compound	symmetry	method	remark	ΔE_mix vs. C2/m BaSr₄O₅ and C2/m BaCa₄O₅ [meV per atom]
monoclinic barium strontium calcium oxide BaSr₂Ca₂O₅	C2/m	r2SCAN+D3(BJ)	doubtful: it includes the strain energy of another functional's geometry	15.11
monoclinic barium strontium calcium oxide BaSrCa₃O₅	Cm	HSE06	doubtful: it includes the strain energy of another functional's geometry	11.11
BaSr3CaO5	Cm	HSE06	doubtful: it includes the strain energy of another functional's geometry	11.02